{"formula": "YSi2", "sg": "Fm-3m", "xc": "DFT (r2SCAN)", "E_form [eV per atom]": 0.22}